## IrAl (Pm-3m), free-standing 1.06 nm thick (110) film, 5 atomic layers, with 7.9 F atoms/nm² adsorbed in an ordered layer on the top face
PBEsol on rescaled r²SCAN geometries results
remark: not checked against measurements
adsorption energy per F atom relative to ½ F2 (negative = bound, no ZPE): -3.38 eV

## magnesia (MgO) (Fm-3m), C_{O}, q = +4, C relaxed off-site to a vacancy–interstitial-like geometry, no electron–phonon scattering, defect density 1e20 cm⁻³
PBEsol (partly with r²SCAN force constants) + T-matrix and Boltzmann transport results
remark: the same calculation in r2SCAN missed its lab check on dopants that give free carriers
κ_lat at room temperature with the defects modeled as pure mass disorder: 54.0 W/mK

## Si–O bond scission by the HF2⁻ ion in water for the SiH2(OSiH3)–OSiH3 cluster model of hydrogen silsesquioxane (HSQ), 3 additional explicit H₂O, etchant at 1 mol L⁻¹, associative reaction path
LC-ωPBE-D3(BJ)/SMD//B3LYP-D4 results
remark: this method missed its lab check
overall free-energy barrier ΔG‡ (25 °C, largest climb from the reactants or any earlier minimum): 49.3 kJ mol⁻¹
log10 k (Eyring, per bond, k in s⁻¹, 25 °C, 1 M etchant): 4.2

## bare RuAl(110), surface Ru atom (bonded to 6 Al and 4 Ru, and to C and Si of the adsorbate; 0.3 Å above the adsorbate-free surface's top heavy atom) beside reacted SiMe3F (split into C2H6FSi (on Ru) and CH3 (on Ru)), coverage 1.00 per nm²
RPBE ΔSCF on r²SCAN+rVV10 geometries results
remark: its lab check passed, but had no case like this; its calibration, in a metal, may not carry over; other products may be lower
EB(Ru 3d5/2) (EF = 0, calibrated to one experimental line): 279.15 eV

## amorphous InGaZnO4, O atom (bonded to 1 In, 1 Ga and 1 Zn; 3.49 Å from the defect) at interstitial H (charge -1; as a hydroxyl; nearest metals Ga at 2.5 Å, Zn at 2.7 Å, In at 3.0 Å, In at 3.2 Å and Zn at 3.6 Å)
HSE06 on r²SCAN geometries results
remark: such values missed their lab check; a learned potential made the glass; metals trap two of the electrons, and in HSE06 such forms are almost never as stable as charge +1; includes a lasting rearrangement of the glass; the sign means little, as η is near 1
C_Q(¹⁷O): -4.94 MHz

## adsorbed N(CH3)3 on the Al/Sc-terminated (111) surface of Al3Sc, lateral cell area: 1.16 nm²
rev-vdW-DF2 results
remark: not checked against measurements
ΔE_ads per adsorbate (mean, 0.9 nm^-2, negative = exothermic): -1.02 eV
ΔE_ads per adsorbate (mean, 1.7 nm^-2, negative = exothermic): -0.96 eV
ΔE_ads per adsorbate (mean, 2.6 nm^-2, negative = exothermic): -0.91 eV
ΔE_ads per adsorbate (mean, 3.4 nm^-2, negative = exothermic): -0.87 eV

## an isolated pair of neutral Mg and Pt atoms, lowest electronic state found
scalar-relativistic r²SCAN results
highest occupied orbital eigenvalue εH at 0.6 Å: -5.69 eV
highest occupied orbital eigenvalue εH at 0.7 Å: -5.20 eV
highest occupied orbital eigenvalue εH at 0.8 Å: -4.84 eV
highest occupied orbital eigenvalue εH at 0.9 Å: -4.20 eV
highest occupied orbital eigenvalue εH at 1 Å: -3.74 eV
highest occupied orbital eigenvalue εH at 1.1 Å: -3.41 eV

## reaction SiN(CH3)2* → N(CH3)2* + Si* on Si-terminated PtSi(011) (axes b < a < c)
rev-vdW-DF2 results
remark: not checked against measurements
ΔEr (each adsorbed species calculated separately): -0.07 eV

## Cu(111) (clean) vs. a-SiO2 (4.1 OH nm⁻²), initial uptake of TaCl5 with no inhibitor, precursor supplied at 10 Pa
transition-state theory on rev-vdW-DF2//r²SCAN+rVV10 (no better than guessing on published processes) results
remark: this method missed its lab check on sticking probabilities; first steps on ideal surfaces, not a film's selectivity; one patch of a glass that a learned potential made; the limits are for a further step that takes 1 s or no time; the slab has a lower form; this approach missed its lab check on selectivity
minimum log10 ratio of the uptake rate on Cu(111) to that on SiO2 at 250 °C: -4.6
minimum log10 ratio of the uptake rate on Cu(111) to that on SiO2 at 400 °C: -6.9
minimum log10 ratio of the uptake rate on Cu(111) to that on SiO2 at 550 °C: -8.2
maximum log10 ratio of uptake rates, Cu(111) over SiO2, at 250 °C (upper bound): 0.4
maximum log10 ratio of uptake rates, Cu(111) over SiO2, at 400 °C (upper bound): 0.7
maximum log10 ratio of uptake rates, Cu(111) over SiO2, at 550 °C (upper bound): 0.7

## beryllium-doped Hf0.5Zr0.5O2 in the polar Pca2_1 phase, Be on 9.38% of cation sites with compensating V_O on 4.69% of O sites, zero external stress, random alloy modelled by one Zr15Hf14Be3O61 SQS
r²SCAN+rVV10 results
mean static relative permittivity at constant strain: 21.5
ε11^S (static, a = long axis): 20.0
strain-clamped static dielectric constant εbb: 21.5
εc at fixed strain (static, polar axis): 23.0

## gas-phase dissociative ionization e⁻ + Ti(allyl)Cl3 → TiCl3⁺ + allyl + 2 e⁻
PBE0-D3(BJ)//ωB97X-D3(BJ) results
remark: not checked against measurements
thermochemical reaction threshold ΔE(0 K): 10.70 eV

## the aqueous cleavage of the Si-Br bond of Si(SiH3)3-Br (a cluster model of silicon after a halogen's etch) by OH⁻, 3 further explicit waters, etchant at 1 mol/L, direct path with no adduct
DLPNO-CCSD(T)/CBS//B3LYP-D4 plus ωB97M-V/SMD solvation results
remark: this method missed its lab check; the change with temperature is unreliable; rough, as its top isn't a saddle
log10 k (Eyring, per bond, k in s⁻¹, 80 °C, 1 M etchant): 4.3